Simulation summary

We ran PET-OMAD-S (machine-learned potential) on InAl3P4 [Cm] and found that its cell volume per atom is 21.6 A^3/atom. We ran SevenNet-l3i5 (machine-learned potential) on Mg2SiGeSb4 [I-4] and found that its cell volume per atom is 32.1 A^3/atom. When GeSi4C5 [I-4] is calculated with PET-OMAD-S (machine-learned potential), the cell volume per atom is 10.6 A^3/atom. We ran PET-OMat-S (machine-learned potential) on TiNbMoZn [P4mm] (-1% axial strain in the [001] direction) and found that its cell volume per atom is 16.2 A^3/atom. We ran DFT-PBEsol on Mg2TeSe [P4/mmm] and found that its cell volume per atom is 23.1 A^3/atom. We ran DFT-PBEsol on YTlTe2 [R-3m] and found that its cell volume per atom is 32.9 A^3/atom. When TiNi4Ga [Cmmm] is calculated with DFT (LDA), the cell volume per atom is 11.9 A^3/atom. We ran DFT-HSE06 on Mg2ScAg3 [P4/mmm] and found that its cell volume per atom is 19.1 A^3/atom.